| crystal | symmetry | method | result |
|---|---|---|---|
| tetragonal ZrIr2Si2 | P4/nmm | r2SCAN | zz component of the Zr electric-field-gradient tensor in its principal axis system 4.77 ×10²¹ V/m²; asymmetry parameter of the electric field gradient at Zr 0.00; magnitude of e²qQ/h at the Zr site 20.3 MHz; highest nuclear quadrupole resonance frequency of zirconium 6.09 MHz |
| orthorhombic YCu6Zn6 | Immm | r2SCAN | zz component of the Y electric-field-gradient tensor in its principal axis system 4.14 ×10²¹ V/m²; asymmetry parameter of the electric field gradient at Y 0.19 |
| CuGaAlO4 | P4122 | r²SCAN+U | zz component of the Cu electric-field-gradient tensor in its principal axis system -23.5 ×10²¹ V/m²; asymmetry parameter of the electric field gradient at Cu 0.08; magnitude of e²qQ/h at the Cu site 125 MHz; highest nuclear quadrupole resonance frequency of copper 62.5 MHz; zz component of the Ga electric-field-gradient tensor in its principal axis system -2.77 ×10²¹ V/m²; asymmetry parameter of the electric field gradient at Ga 0.87 |
| tetragonal Ag2Au3 | P4/m | r2SCAN | zz component of the Ag electric-field-gradient tensor in its principal axis system -1.93 ×10²¹ V/m²; asymmetry parameter of the electric field gradient at Ag 0.69 |